Simulation summary

According to HSE06, O interstitial near the amorphous SiO₂/amorphous InGaZnO₄ interface (0.4 Å into the amorphous InGaZnO4 from interface 2, bonded to 1 O + 1 Si at charge +1, bonded to 1 Si + 1 Zn at charge -2) (remark: one site in one model; a metastable level; the defect moves or rebonds away from this site; not converged with the cell's size; this method missed its lab check) has a transition level above valence band of amorphous InGaZnO4 (-1/-2) of 1.42 eV, a transition level below conduction band of amorphous InGaZnO4 (-1/-2) of 1.21 eV, a transition level above valence band of amorphous SiO2 (-1/-2) of 2.57 eV and a transition level below conduction band of amorphous SiO2 (-1/-2) of 4.90 eV.
According to HISS, O interstitial near the amorphous Al₂O₃/amorphous InGaZnO₄ interface (site in a-InGaZnO₄ at 2.3 Å from interface no. 1, bound to 2 O in the +2 state and to 2 Ga plus 1 Zn in the -2 state) (remark: one site in one model; a metastable level in HSE06; includes a wider rearrangement of the stack; the defect moves or rebonds away from this site; not converged with the cell's size; the same calculation in HSE06 missed its lab check) has a transition level above valence band of amorphous InGaZnO4 (-1/-2) of 1.85 eV.